With HSE06, we obtain for the (100) surface of SrMgAg5 (I-4m2) (10.8 Å film) a work function of 3.76 eV.
Calculations on a neutral Al vacancy (next to 4 Al, 2 B and 8 Ru) in Ru4Al3B2 (P4/mmm) (36-atom cell, from the pure elements) with LDA (remark: doubtful: it includes the strain energy of another functional's geometry) yield a formation energy of 3.33 eV.
Calculations on an oxygen atom occupying a chlorine lattice site (next to 1 Mn) in tetragonal rubidium tetrachloromanganate(II) (Rb<sub>2</sub>MnCl<sub>4</sub>) (I4/mmm, #139) (1 in 16) with PBEsol yield a substitution energy of 0.86 eV.
With PBEsol, we obtain for the hexagonal TaRh<sub>3</sub>(0001) surface (P6<sub>3</sub>/mmc, #194) (6.6 Å film) a work function of 5.11 eV.
Calculations on tetragonal Ta<sub>3</sub>Nb<sub>2</sub>Au (P4/mmm, #123) with r²SCAN yield a lattice constant a of 3.354 Å and a lattice constant c of 9.535 Å.
With r2SCAN+D3(BJ), we obtain for the tetragonal CaBiO<sub>2</sub>I(100) surface (I4mm, #107) (4.0 Å film) a surface energy of 0.63 J/m².
Calculations on orthorhombic La<sub>2</sub>YRhPd<sub>2</sub>Sn<sub>3</sub> (Amm2, #38) with PBEsol yield a bulk modulus of 101 GPa.
Calculations on tetragonal K<sub>2</sub>HgGeSe<sub>4</sub> (I-42m, #121) with r2SCAN+SOC yield a hole mass (harmonic mean over directions) of 0.804 m_e.
Calculations on a (100)-cut slab of Hf<sub>2</sub>IrCo<sub>2</sub> (about 10 Å thick (on the ordered crystal's own axes), with Ni for the outermost Co) with HSEsol yield a work function of 3.64 eV.
With HSE06, we obtain for a neutral lithium-site vacancy in a sheet of Li<sub>2</sub>TeI<sub>6</sub> (63-atom cell) a net spin moment of the cell of 1 μB and a largest spin moment on one atom of 0.091 μB.
With WC, we obtain for the (100) surface of Ti2PtSi2 (P4/mbm) (6.2 Å film) a computed band gap of 0.00 eV.
With r²SCAN, we obtain for the orthorhombic NbWMo<sub>4</sub>(010) surface (Cmm2, #35) (4.5 Å film) a work function of 4.51 eV.
Calculations on tetragonal RhNi<sub>3</sub> (I4/mmm, #139) with SevenNet-l3i5 (machine-learned potential) yield an elastic constant C44 of 104.5 GPa, a Poisson's ratio (Hill average) of 0.348, a longitudinal speed of sound in a polycrystal of 5.809 km/s, a transverse speed of sound in a polycrystal of 2.807 km/s and an elastic Debye temperature of 412.1 K.
Calculations on triclinic Pb<sub>3</sub>Cd<sub>3</sub>S<sub>5</sub>Se (P1, #1) with DD-r2SCANH yield a computed widest gap near the Fermi level of 1.583 eV and a computed gap between filled and empty levels of 1.583 eV.
Calculations on a 2D sheet of monoclinic Ti<sub>2</sub>SnPtSe<sub>8</sub> (C2/m, #12) (1 layer) with HISS yield an electron affinity of 5.12 eV.
Measurements on NiSi2 (Fm-3m) find a work function of 5.03 eV. With LDA, we obtain for the (311) surface of NiSi2 (Fm-3m) (19.5 Å film) a work function of 5.09 eV.
With r²SCAN, we obtain for a neutral tellurium-site vacancy (next to 5 Pb and 1 Sn) in orthorhombic Pb<sub>3</sub>SnTe<sub>4</sub> (Cmmm, #65) (32-atom cell) a mean outward shift of the defect site's first shell of neighbours of -0.140 Å and a largest shift of a host atom of 0.479 Å.
With LDA, we obtain for a neutral V vacancy (next to 1 S and 5 Se) in WVS2Se2 (P1) (24-atom cell, from the pure elements) (remark: doubtful: it includes the strain energy of another functional's geometry) a formation energy of 4.40 eV.
Calculations on a gallium atom occupying a germanium lattice site (site 2 of 8) in triclinic Ge<sub>8</sub>S<sub>3</sub>SeTe<sub>4</sub> (P1, #1) (1 in 16) with r²SCAN yield a computed widest gap near the Fermi level of 0.255 eV and a computed gap between filled and empty levels of 0.000 eV.
With PBEsol, we obtain for the neutral lithium interstitial in trigonal RbAgPtF<sub>6</sub> (P312, #149) (27-atom cell) a largest shift of a host atom of 2.681 Å.
Calculations on a molybdenum atom occupying a silicon lattice site in K2NiF4-type dicalcium silicate (1 in 5) with PBEsol yield a substitution energy of 4.25 eV.
Calculations on the (100) surface of CaMnFeGe2 (I-4m2) (7.7 Å film) with LDA yield a magnetic moment of 0.73 μB per atom.
Calculations on tetragonal Ti<sub>2</sub>FeIn (P4/mmm, #123) with SevenNet-0 (machine-learned potential) yield a formation energy of -0.38 eV per atom.
With PBEsol, we obtain for a (001)-cut slab of strontium monogermanide (SrGe) (about 10 Å thick, with Ca for the outermost Sr) a work function of 3.54 eV.